Calculated properties

According to LAK on r2SCAN geometries, a Ga atom (neighbours O at 1.88, 1.88, 1.97 and 2.02 Å; H at 1.79 Å; nearest metal Zn at 2.94 Å; 1.53 Å from the defect) at an O vacancy holding one H (charge +1; as H on metal; the missing O was bonded to 2 In and 1 Ga; nearest metals Ga at 1.5 Å, In at 2.2 Å, In at 2.7 Å, Ga at 3.5 Å and Ga at 3.6 Å) in amorphous InGaZnO4 quenched at 270 K/ps (remark: such values missed their lab check; a learned potential made the glass) has a C_Q(⁷¹Ga) of 14.7 MHz and an EFG asymmetry parameter η of 0.85.